formula  space group  case  functional  remark  result
the reaction CH3CH2OH* → CH3CHOH* + H* on Ir(111) precovered with 2.9 PF3 per nm²  -  1.03 nm² cell  harmonic transition-state theory on RPBE//rev-vdW-DF2  any barrier to entering the layer is left out  log10(reaction probability per collision from the gas) at 300 °C, site blocking by the layer ignored -10.5
amorphous In-Ga oxide (In:Ga = 1:2)  -  O atom (of those within 4 Å) whose 1s level changes most at an O vacancy (charge 0)  LAK ΔSCF on r2SCAN geometries  not checked against measurements; a learned potential made the glass; some sites may ionize in a larger cell; some sites include a lasting rearrangement of the glass  average O 1s chemical shift from the mean oxygen binding energy in the defect-free film (33 sites) -0.14 eV; ΔBE(O 1s) relative to the O mean in the defect-free film (min of 33 sites) -1.08 eV; ΔBE(O 1s) relative to the O mean in the defect-free film (max of 33 sites) 0.84 eV; dispersion (1 s.d.) of oxygen 1s core-level shifts among 33 sites 0.49 eV; mean O 1s core-level binding-energy shift over the 4 sites bonded to 3 Ga (relative to the O mean in the defect-free film) 0.34 eV; O 1s core-level shift (CLS) from the mean O 1s binding energy of the defect-free film, averaged over the 9 sites with 2 In and 1 Ga nearest neighbours -0.55 eV
wet-etch step in which H3PO4 in water breaks the Si-O bond of the SiO2 cluster model Si(OH)3-OSi(OH)3  -  associative attack at 1 molar etchant, with 6 more water molecules included explicitly  r2SCAN-D4/SMD//B3LYP-D4  this method missed its lab check  Gibbs free energy of activation ΔG‡ at 25 °C for the greatest climb from the reactants or any previously reached minimum 62.8 kJ/mol; log10 of the reaction rate per bond in 1/s from the Eyring equation at 25 °C with 1 M etchant 1.8
F at the Σ9 (114)[1-10] symmetric tilt grain boundary in fcc Cu  -  substituting for Cu, 0.92 solute atoms per nm²  PBEsol + Landauer transport  the same calculation in r2SCAN missed its lab check on pure metals' clean boundaries; a lower structure may exist; may not be converged  excess specific resistance relative to the clean boundary 0.055 fΩ m²; area-specific resistance 0.173 fΩ m²; average probability of electron reflection 16.4 %; ballistic Landauer conductance per unit area 0.9492 ×10¹⁵ S/m²
Ge(100)-(2×1) with one OH and one H coadsorbed on each dimer in a non-alternating arrangement along the row  -  surface O atom (bonded to Ge, and to Mg of the adsorbate; level with the adsorbate-free surface's top heavy atom) beside the adsorbed product of the step O-H* + MgCp2 → O-Mg(C5H5)* + CpH, coverage = 0.78/nm2  r2SCAN ΔSCF on r2SCAN+rVV10 geometries  its lab check passed, but had no case like this; the product may have lower forms  O 1s BE (vs. E_vac of the adsorbate-free surface, one-point calibration to experiment) 533.79 eV
hydroxylated hexagonal La2O3(0001), with 10.0 OH per nm²  -  band of the O-H stretch of weakly hydrogen-bonded OH bonded to three La (the lower in wavenumber of 2 such; one mode per cell) at the reacting site after the step O-H* + HfCl4 → O-HfCl3* + HCl, 1.2 nm² cell  PBEsol  not checked against measurements; one of several forms of this termination; the product may have lower forms  IR intensity per cell with the field normal to the surface 38 km/mol
P42/nmc tetragonal Hf0.5Zr0.5O2 containing 6.25% magnesium and 12.5% niobium on the metal sites  -  stress-free, Hf13Zr13Nb4Mg2O64 SQS supercell, one configuration  HSE06 on r2SCAN+rVV10 geometries  not checked against measurements; the tetragonal cell is distorted, and is tetragonal only on average  calculated band gap Eg (counting any defect levels) 4.6 eV
decomposition of surface-bound RhCl(CO)2 to surface-bound Rh(CO)2 and Cl on Rh(211) already carrying 5.6 Cl adatoms per nm²  -  slab cell with a surface area of 1.07 nm²  rev-vdW-DF2  this method missed its lab check on clean surfaces' barriers; any barrier to entering the layer is left out; no saddle, and the path may rise further  highest energy on the proposed pathway, relative to the vapor-phase reactant -2.86 eV
W2N (ditungsten nitride)  I41/amd  -  r2SCAN  not checked against measurements  bulk Sharvin conductance per unit area in the [110] direction at 300 K 0.869 ×10¹⁵ S/m²
sublimation 1/2 Al2(C5H10N)2(Me)4(s) → AlC7H16N(g) (C5H10N has SMILES [NH-]C1CCCC1)  -  molecular solid, space group P41212, 4 formula units in the primitive cell  r2SCAN-D4//rev-vdW-DF2  the same calculation in rev-vdW-DF2 missed its lab check on differences between like compounds  vibrationless sublimation energy Δ_subE at 0 K 183.0 kJ/mol; ΔH_subl at T = 298 K 176.8 kJ/mol
BAs (boron arsenide)  F-43m  under (111)[1-10] shear, all other stress components relaxed  r2SCAN  -  smallest boron–arsenic separation at maximum stress between atoms that were neighbours at zero strain 2.02 Å; d_max(B–As) at peak stress over pairs that are neighbors at zero strain 2.20 Å
a-InGaZnO (In:Ga:Zn = 3:1:1)  -  O atom (bonded to 3 In and 1 Ga; 3.20 Å from the defect) at an O vacancy holding two H (charge 0; as two H on metals; the missing O was bonded to 1 In and 2 Ga; nearest metals Ga at 2.0 Å, Ga at 2.2 Å, In at 2.7 Å, In at 3.4 Å and In at 3.6 Å)  LAK on r2SCAN geometries  such values missed their lab check; a learned potential made the glass  oxygen-17 quadrupolar coupling C_Q 3.62 MHz
W2C  P-31m  Rh migration by the vacancy mechanism, on W's site, paired with a vacancy of W, rich limits set by the pure elements or spontaneous vacancies, ignoring other compounds  r2SCAN  this method missed its lab check; diffusion in real samples may be far faster  activation energy for diffusion including vacancy formation in the tungsten-rich limit 4.08 eV; activation energy for diffusion including vacancy formation in the carbon-rich limit 4.04 eV
m-hafnium oxide  -  Sr-H pair (Sr_{Hf}–H_{i}), charge 0, spin 1/2, about C1 symmetry, nucleus: Hf with 7 O at 1.97 to 2.32 Å, 2.1 Å from the atom with the most spin  HSE06  this charge is never the stable one; the isotropic part lacks core polarization  ¹⁷⁷Hf principal hyperfine coupling constant (smallest in magnitude) -21.3 MHz; ¹⁷⁷Hf HFC principal value Aii (second largest in magnitude) -23.2 MHz; hafnium-177 hyperfine interaction tensor eigenvalue farthest from zero -25.4 MHz
bare Ta(110) surface  -  O atom (in CO; bonded to C, and to 2 Ta of the surface) of the adsorbed product of the step Mo(CO)6 → Mo(CO)5* + CO*, coverage = 0.81/nm2  RPBE ΔSCF on r2SCAN+rVV10 geometries  its lab check passed, but had no case like this; the product may have lower forms  O 1s binding energy (referenced to the Fermi level, calibrated to one measured line) 531.68 eV
ZrSi2  Cmcm  O trapped at a vacancy of Si, the lowest of the inequivalent Si sites, O next to 1 Si and 2 Zr  r2SCAN  -  Bader charge on O -1.51 e; Bader atomic volume of oxygen 12.3 Å³